gas-phase reaction BiCl → Bi + Cl by a collision-limit estimate on ωB97M-V//PBE0-D3(BJ) (remark: not checked against measurements; spin-orbit coupling is treated only roughly) -> log10 of the upper-bound first-order rate constant (s⁻¹) in the high-pressure limit at 200 °C -18.1, log10 of the upper-bound first-order rate constant (s⁻¹) in the high-pressure limit at 300 °C -12.3, log10 of the upper-bound first-order rate constant (s⁻¹) in the high-pressure limit at 400 °C -8.3
wurtzite zinc oxide, Cu(Zn)–V(Zn), charge +1, spin 2, about C1 symmetry, nucleus: Zn with 4 O at 1.94 to 2.01 Å, 4.55 Å from the atom with the most spin by DD-PBE0 on HSE06 geometries (remark: the ground state is unsure; sensitive to the k-mesh) -> ⁶⁷Zn electric quadrupole coupling e²qQ/h 17.1 MHz, local spin population from Voronoi analysis 0.007 electrons
hydroxylated monoclinic HfO2(-111) surface (2.3 terminal OH/nm², 2.3 bridging OH/nm²), surface Hf atom (bonded to 6 O, and to C of the adsorbate; 1.9 Å below the adsorbate-free surface's top heavy atom) beside intact adsorbed GaEt3, areal coverage of 0.76 per square nanometer by r²SCAN ΔSCF on r²SCAN+rVV10 geometries (remark: its lab check passed, but had no case like this; its calibration, in a metal, may not carry over; less sure for a transition metal in a compound) -> Hf 4f7/2 core-level binding energy (CLBE, from the surface's pre-adsorption vacuum level, aligned to one measured peak) 21.47 eV
P42/nmc tetragonal ZrO2, Bi on 6.25% of cation sites, compensating O vacancies on 1.56% of O sites, stress-free, Zr30Bi2O63 SQS supercell, one configuration by LDA (remark: the same calculation in r2SCAN+rVV10 missed its lab check) -> ΔE vs. Pca2_1 -5.3 meV per formula unit
gaseous NiO(OH), name: hydroxooxonickel by binary-encounter-Bethe (BEB) theory on Hartree-Fock orbitals with an ωB97M-V threshold (remark: not checked against measurements; its ionization threshold is unsure; Hartree-Fock's electronic state may differ from DFT's) -> Maxwellian-averaged ionization rate coefficient at an electron temperature of 2 eV 7e-17 m³/s, Maxwellian-averaged ionization rate coefficient at an electron temperature of 3 eV 6.9e-16 m³/s, Maxwellian-averaged ionization rate coefficient at an electron temperature of 5 eV 5.3e-15 m³/s, Maxwellian-averaged ionization rate coefficient at an electron temperature of 10 eV 3.2e-14 m³/s
a-InGaO (In:Ga = 1:1), Ga atom (bonded to 5 O at 1.86 to 2.00 Å), quenched structure 2, no defects by HSE06 on r²SCAN geometries (remark: such values missed their lab check; a learned potential made the glass) -> nuclear quadrupole coupling constant C_Q of ⁷¹Ga 19.9 MHz
Zn vacancy with added 2 H near the interface of amorphous HfO2 on amorphous InGaZn4O7, 2.2 Å from interface 1 on the amorphous InGaZn4O7 side by HSE (remark: one site in one model; the passivant doesn't stay bonded at the defect; the defect moves or rebonds away from this site) -> total spin magnetization in charge state +3 1 Bohr magnetons, largest atomic Hirshfeld spin population, on O, charge state +3 0.50 Bohr magnetons
hydroxylated monoclinic ZrO2(-111), with 4.5 bridging OH per nm², band of the O-H stretch of OH bonded to two Zr (the higher in wavenumber of 2 such; one mode per cell) at the reacting site after the step O-H* + HfCl4 → O-HfCl3* + HCl, 1.3 nm² cell by r²SCAN+rVV10 (remark: not checked against measurements; the product may have lower forms) -> IR band intensity per simulation cell (electric field along the surface normal) 13 km/mol